| formula | space group | system | method | result |
|---|---|---|---|---|
| Mn5FeGe3 | P63/mcm, No. 193 | Cu_Mn (11-fold site), site fraction 1/20 | DFT-PBEsol | lattice constant a 7.113 Å; lattice constant c 4.974 Å; mean distance from the doped site to its 11 nearest neighbours 2.568 Å; change in volume per atom 0.108 % |
| HfZrCN | P3m1, No. 156 | Cl_N (site 1 of 3), site fraction 1/9 | DFT-r2SCAN | lattice constant a 3.302 Å; lattice constant c 16.14 Å; mean distance from the doped site to its 6 nearest neighbours 2.597 Å; change in volume per atom 2.904 % |